Simulation summary

SrPt4Sn12 (space group Im-3) | r²SCAN | mean Bader charge on strontium atoms 1.41 e | mean Bader charge on platinum atoms -1.25 e | mean Bader charge on tin atoms 0.30 e
Mg2Bi (space group I4/mmm) | r²SCAN | 6s-projected local density of states at the Fermi level per eV per bismuth atom 0.014 | 6p-projected local density of states at the Fermi level per eV per bismuth atom 0.25
La3Cu3Ga2 (space group Cmcm) | r²SCAN | L* 80 | a* 0.00 | yellowness (b*) 2 | CIELAB chroma C* 2
Y2Pt4ZnSi3 (space group P-4m2) | r²SCAN | n(Y 4d) per atom summed over filled states 2.1 | occupied Y 4d band center relative to the Fermi level -2.89 eV | n(Pt 5d) per atom summed over filled states 9.0 | occupied Pt 5d band center relative to the Fermi level -4.29 eV | n(Zn 3d) per atom summed over filled states 9.9 | occupied Zn 3d band center relative to the Fermi level -7.57 eV
Cs2TiOF4 (space group Cmcm) | r²SCAN | energy separation between the two highest valence bands 0.00 eV
Hf8RhPd3 (space group P4/mmm) | r²SCAN | unscreened free-electron (Drude) plasma energy 4.17 eV | lowest unscreened intraband plasma energy over electric-field directions 3.17 eV | lowest-energy plasmon 13.12 eV | localized surface plasmon resonance quality factor −ε1/ε2 at 633 nm 0.04 | solar absorptance at zero transmittance 42 % | luminous transmittance of a 10 nm thick film 20 %
BaCe2MnN4 (space group Cmcm) | r²SCAN | principal EFG component Vzz at the Ba site 10.3 ×10²¹ V/m² | quadrupole asymmetry parameter for barium 0.67 | Ba quadrupolar coupling magnitude 58.5 MHz | highest ν_NQR(Ba) 31.4 MHz | principal EFG component Vzz at the Mn site 4.20 ×10²¹ V/m² | quadrupole asymmetry parameter for manganese 0.20
Ti5Ag (space group Cmmm) | r²SCAN | bulk modulus B 114 GPa
Cu2ZnSnSeS3 (space group P1) | r²SCAN | hole mass 44° off the ab-plane normal 0.41 mₑ | hole effective mass at 21° from the b axis 0.97 mₑ | effective mass of holes at 14° to the bc-plane normal 1.6 mₑ
BaSrCuGe3 (space group Fmmm) | r²SCAN | reflectance at a wavelength of 450 nm 40 % | reflectance at a wavelength of 550 nm 44 % | reflectance at a wavelength of 633 nm 43 % | reflectance at a wavelength of 650 nm 43 %
Mg(ClO4)2 (space group P21/c) | r²SCAN | calculated lowest direct bandgap 6.58 eV
KNaEuTaO5 (space group P4/nmm) | r²SCAN shifted to the HSE06 gap | direct optical absorption onset E_onset at 1 μm⁻¹ 3.58 eV | calculated offset of the absorption onset above the band gap 0.06 eV | direct optical absorption onset E_onset at 10 μm⁻¹ 4.41 eV | 589 nm absorption coefficient due to k-conserving transitions 0.00 per μm | limiting efficiency of a 0.5-micrometre-thick solar cell based on the direct absorption spectrum 0.8 %
La2NiS (space group Cmcm) | r²SCAN | interband contribution to ε2 at 0.5 eV 49 | interband contribution to ε2 at 0.75 eV 32 | interband contribution to ε2 at 1 eV 24 | interband contribution to ε2 at 1.25 eV 18 | interband contribution to ε2 at 1.5 eV 15 | interband contribution to ε2 at 2 eV 11
LaMnRhSi2 (space group I-4m2) | r²SCAN | mean Mn spin magnetic moment including the spin polarization it induces 3.5 μB
BiIn3Te6 (space group P21/m) | r²SCAN+rVV10 | ∂Eg/∂p -25.0 meV/GPa | calculated change in band gap per unit volumetric strain 0.57 eV | incompressibility K 22.7 GPa
MgPd3Al3 (space group R-3m) | r²SCAN | ρ × λ (worst axis) 9.13 ×10⁻¹⁶ Ω m²